DFT results

## wurtzite AlN with Ca on 8.33% of the cation sites and O on 8.33% of the anion sites, stress-free, one quasi-random Al44Ca4N44O4 cell
r2SCAN+rVV10 results
remark: this method missed its lab check
ε∞ (E ⊥ c): 4.21
high-frequency dielectric constant parallel to the c axis: 4.38

## bare monoclinic HfO2(001), surface Hf atom (bonded to 6 O, and to O of the adsorbate; 1.1 Å below the adsorbate-free surface's top heavy atom) beside intact adsorbed acetylacetone (enol), coverage 0.95 per nm²
HSE06 ΔSCF on r2SCAN+rVV10 geometries results
remark: its lab check passed, but had no case like this; the surface is metastable, as it has a lower form; its calibration, in a metal, may not carry over; at best metastable, as a reacted form is lower; a bond of the surface opens; less sure for a transition metal in a compound
binding energy Eb of the hafnium 4f7/2 level with respect to the vacuum level of the surface without adsorbates (calibrated to one measured line): 22.26 eV

## otherwise H-covered Si(001)-2×1, reaction SnH3* + H* → SnH2* + H2(g) (elimination from an adsorbed fragment; the group's H leaves with the other site's H) at neighbouring atoms of two dimers in one row (Ge-SnH3 and Ge-H), 2.36 nm² cell
RPBE//r2SCAN+rVV10 results
remark: not checked against measurements
reaction energy to separated products at the most favorable site found: 0.28 eV

## InGaZnO₄ in the amorphous phase, O atom (neighbours Ga at 1.85 Å (which has 4 O), In at 2.05 Å (5 O), Zn at 2.09 Å (5 O); 2.68 Å from the defect) at an O vacancy (charge +2; the missing O was bonded to 1 In, 1 Ga and 1 Zn; nearest metals Ga at 2.3 Å, In at 2.5 Å, Zn at 2.7 Å, Ga at 2.7 Å and Ga at 3.2 Å), 1 eV broadening, energy scale calibrated to ZnO's measured peak
r2SCAN with a full core hole results
remark: such values missed their lab check; a learned potential made the glass
oxygen K-edge photoabsorption onset (defined by σ reaching 0.25 Mb): 531.35 eV
O K-edge XAS centroid (528–548 eV): 538.61 eV
O K-edge NEXAFS peak position (1st of 4): 533.4 eV
O K-edge XAS peak position (peak 2 of 4): 535.1 eV
oxygen K-edge NEXAFS peak position (3rd peak out of 4): 539.1 eV
4th peak energy in O K-XANES (of 4 peaks): 544.5 eV